First-principles data

- a shorted capacitor of wurtzite Ga0.67Sc0.33N (0001) between V-ended VN(111) electrodes, 8 cation planes thick, ordered alloy with zigzag chains of the rarer cation, rock-salt VN strained to fit the film, single domain, at the interface that the polarization points toward: r2SCAN+rVV10 (remark: not checked against measurements; an interface reacted; the film reconstructed here) areal density of contacts between nitrogen in the film and vanadium in the electrode 31.7 per nm², length of the shortest contact between nitrogen in the film and vanadium in the electrode 1.99 Å, average N(film)–V(electrode) contact distance 2.03 Å, areal density of contacts between gallium in the film and vanadium in the electrode 14.1 per nm², length of the shortest contact between gallium in the film and vanadium in the electrode 2.56 Å, average Ga(film)–V(electrode) contact distance 2.84 Å